the aqueous oxidation of the Si-Si bond of SiHF-Si on an edge of a ten-atom cage cut from silicon and capped with H, as on a (100) face (a cluster model of silicon) by peracetic acid (stepwise oxidative pathway, 1 M etchant, 3 added explicit waters) was studied in LC-ωPBE-D3(BJ)/SMD//B3LYP-D4 (remark: this method missed its lab check; a structure keeps a stray imaginary mode), where its Gibbs energy of the second transition state relative to the separated reactants (Si-O forms, Si-Si breaks, O-O breaks and 2 H transfers, 25 °C) equals 86.8 kJ/mol. Within PBE0-D3(BJ)//ωB97X-D3(BJ), the gas-phase dissociative electron attachment e⁻ + Cu(acac)(PH3) → Cu(PH3) + acac⁻ (acac: acetylacetonato) (remark: not checked against measurements) is found to have a thermochemical threshold energy at 0 K of 1.49 eV. CH on Se's site in free-standing monolayer InSe was studied in r2SCAN+rVV10 + SOC (remark: such values missed their lab check), where its transition level above valence band (+1/0) equals 0.04 eV, its transition level below conduction band (+1/0) equals 2.01 eV, its transition level relative to the vacuum level (+1/0) equals -6.20 eV, its transition level above valence band (0/-1) equals 0.58 eV, its transition level below conduction band (0/-1) equals 1.47 eV and its transition level relative to the vacuum level (0/-1) equals -5.66 eV. Within DFT-LDA, Ba-doped polar orthorhombic HfO2 (Pca2₁) with Ba on 3.12% of cation sites and charge-compensating vacancies on 1.56% of O sites ((111) growth plane, 0% biaxial strain, disorder represented by a single quasi-random Hf31BaO63 supercell) (remark: not checked against measurements) is found to have a lattice constant a of 5.202 Å, a lattice constant b of 4.980 Å and a lattice constant c of 5.019 Å.